DFT results

[HSE06 (partly with r²SCAN force constants) + T-matrix and Boltzmann transport] c-diindium trioxide, Cr substitutional on In (Cr_In), C2-symmetric In site, charge +1, 2 unpaired electrons, no free-carrier scattering, 1e20 defects/cm³ (remark: the same calculation in r2SCAN missed its lab check on dopants that give free carriers; the defect's scattering is probably a little low; leaves out scattering by the defect's spin or reorientation): relative reduction in κph (300 K) = 6.3 %, extra thermal resistivity at T = 300 K = 5.3 m K/kW
[PBEsol (partly with r²SCAN force constants) + T-matrix and Boltzmann transport] C [Fd-3m], interstitial B, charge -1, no free-carrier scattering, 1e20 defects/cm³ (remark: the same calculation in r2SCAN missed its lab check on dopants that give free carriers; from a small supercell, whose images affect the defect strongly): relative reduction in κph (300 K) = 65 %, extra thermal resistivity at T = 300 K = 0.82 m K/kW
[PBEsol (partly with r²SCAN force constants) + T-matrix and Boltzmann transport] IGZO (ZnInGaO4) [R3m], vanadium substitutional on Zn, ordered structure, charge state +3, phonon-carrier scattering neglected, defect concentration 1×10²⁰ cm⁻³, directionally averaged (remark: the same calculation in r2SCAN missed its lab check on dopants that give free carriers; the defect's scattering is probably a little low; the real, disordered material conducts heat much less well; probably a little high, from the phonon mesh): relative reduction in κph (300 K) = 28 %, extra thermal resistivity at T = 300 K = 16 m K/kW
[r²SCAN + T-matrix and Boltzmann transport] 4H-carborundum, Rh substitutional on C (Rh_C), 4H, C(k) site, q = +1, defect concentration 1×10²⁰ cm⁻³, free-carrier scattering neglected, directionally averaged (remark: this method missed its lab check on dopants that give free carriers; the defect's scattering is probably a little low): relative reduction in κph (300 K) = 70 %, extra thermal resistivity at T = 300 K = 5.3 m K/kW
[HSE06 (partly with r²SCAN force constants) + T-matrix and Boltzmann transport] gallium mononitride (GaN), Er substitutional on Ga (Er_Ga), defect charge q = 0, n_def = 1 × 10^20 cm^-3, orientation-averaged (remark: the same calculation in r2SCAN missed its lab check; from a small supercell, whose images affect the defect strongly): relative reduction in κph (300 K) = 58 %, extra thermal resistivity at T = 300 K = 5.8 m K/kW
[r²SCAN + T-matrix and Boltzmann transport] magnesium monoxide (MgO), Hf substitutional on Mg (Hf_Mg), N_defect = 1e20 cm^-3, charge state +2, free-carrier scattering omitted (remark: this method missed its lab check on dopants that give free carriers; the defect's scattering is probably a little low): relative reduction in κph (300 K) = 34 %, extra thermal resistivity at T = 300 K = 9.4 m K/kW
[HSE06 (partly with r²SCAN force constants) + T-matrix and Boltzmann transport] monoclinic gallium sesquioxide, Fe substitutional on Ga (Fe_Ga), octahedral Ga site, charge +2, 3 unpaired electrons, no free-carrier scattering, 1e20 defects/cm³, averaged over directions (remark: the same calculation in r2SCAN missed its lab check on dopants that give free carriers; the defect's scattering is probably a little low; leaves out scattering by the defect's spin or reorientation; the change in the bonds probably reaches beyond the atoms calculated; probably a little high, from the phonon mesh): relative reduction in κph (300 K) = 11 %, extra thermal resistivity at T = 300 K = 7.7 m K/kW